First-principles data

formula & space group & system & functional & remark & result & experiment \\
\hline
Ti4GaGe & P-6m2 & interstitial O & DFT (r2SCAN) & - & binding energy for single-O insertion 3.58 eV; relaxation volume of one O interstitial 7.7 Å³; change in total magnetic moment of the cell on adding one O atom -3.39 Bohr magnetons & - \\
Sc3ZrC3 & I4132 & - & DFT (PBEsol) & - & ρ 4.25 g/cc; formation energy ΔE$_{cp}$ relative to the most competing phases 36 meV atom⁻¹; electronic density of states at the Fermi level N(E$_F$) 0.30 per eV per atom & - \\
TaMoB2 & Amm2 & - & DFT (r2SCAN) & - & shear modulus of elasticity 210 GPa; Young's modulus 514 GPa & - \\
NaCu$_5$S$_3$ & P6$_3$22 & - & r2SCAN+rVV10 & - & magnetization M 0.00 μ_B/atom & - \\
Cs$_2$Th$_2$Se$_5$ & Cmc2$_1$ & - & r2SCAN+rVV10 & - & ρ 5.63 g/cc; formation energy ΔE$_{cp}$ relative to the most competing phases 33 meV atom⁻¹; cohesion energy 4.97 eV atom⁻¹ & - \\
HfGeO4 & I41/a & (001) surface & band alignment in G0W0 (on r2SCAN's bands) & - & G0W0 ionization potential 9.38 eV; G0W0 electron affinity of the most stable surface 2.47 eV & - \\
KV$_2$O$_5$ & P2$_1$/c & - & DFT (r2SCAN) & the magnetic order is undecided & largest local moment 0.64 Bohr magnetons; magnetization 0.09 T; ferromagnetic stabilization energy relative to the lowest competing magnetic order 0.0 meV per magnetic atom & - \\
Mg$_6$VO$_8$ & I4/mmm & - & r2SCAN+U & - & K$_0$ 149 GPa & - \\
AlB2-type ScB2 & P6/mmm & (10-11) surface & DFT (r2SCAN) & - & surface energy per unit area 2.45 J/m2 & - \\
KSiAsTe & P21/c & - & DFT (r2SCAN) & - & K$_0$ 20 GPa & - \\
Sc3O & R-3m & - & DFT (r2SCAN) & - & ρ 3.08 g/cc; cohesion energy 5.26 eV atom⁻¹; electronic density of states at the Fermi level N(E$_F$) 0.517 per eV per atom & - \\
Lu$_2$Pd & I4/mmm & - & r2SCAN+rVV10 & - & magnetization M 0.00 μ_B/atom & - \\
Li$_2$Ir$_2$B & P4/mbm & - & DFT (r2SCAN) & - & magnetization M 0.00 μ_B/atom & - \\
Ag2Ga2Te3S & C2 & - & r2SCAN+rVV10 & - & ΔE$_f$ -0.36 eV atom⁻¹ & - \\
Sc2Ti5Al13 & P4/mmm & (100) surface & DFT (r2SCAN) & - & surface energy per unit area 1.55 J/m2 & - \\
Sc2Mo3O12 & R-3c & - & DFT (r2SCAN) & - & ΔE$_f$ -2.68 eV atom⁻¹ & - \\
Cu$_2$CdSiS$_4$ & I$\bar{4}$2m & - & hybrid DFT (HSE06) & - & theoretical band gap E$_g$ 2.30 eV & Cu2CdSiS4 (wurtz-stannite, Pmn21): band gap = 2.45 eV (300 K, indirect) \\
Zn$_{16}$ReP$_7$N$_{24}$ & Pm & gap: own, wavelength: 589, thickness: 500 & r2SCAN with independent particles and r2SCANh's gap & - & polarization anisotropy of the absorption onset 0.42 eV; α at λ = 589 nm 0.02 per μm; maximum theoretical power conversion efficiency (PCE) of a solar absorber layer 500 nm thick 4.0 %; independent-particle electronic dielectric constant 5.10 & - \\
KZr$_2$Se$_3$S & Cmcm & - & r2SCAN+rVV10 & - & K$_0$ 32 GPa & - \\
Na$_2$ZnH$_2$Te & Cmc2$_1$ & - & r2SCAN+rVV10 & - & magnetization M 0.00 μ_B/atom & - \\
Mo$_6$NiZn$_3$N$_2$ & P2$_1$ & compare: mixture & DFT (PBEsol) & - & PBEsol equilibrium volume 12.49 Å³ per atom; formation energy calculated with the PBEsol functional -0.281 eV atom⁻¹ & - \\
Cs$_8$(N$_3$)$_7$(OH) & Pmm2 & - & DFT (r2SCAN) & - & ΔE$_f$ -0.29 eV atom⁻¹ & - \\
AlRhF$_6$ & Fm$\bar{3}$m & (1 0 0)-oriented surface & DFT (r2SCAN) & - & IP 8.24 eV & - \\
Ta3Se & P4/ncc & - & r2SCAN+rVV10 & - & sliding barrier ΔE$_{slide}$ 0.56 meV Å⁻²; barrier height for layer gliding (at the higher-barrier gap where there are two) 0.56 meV Å⁻² & - \\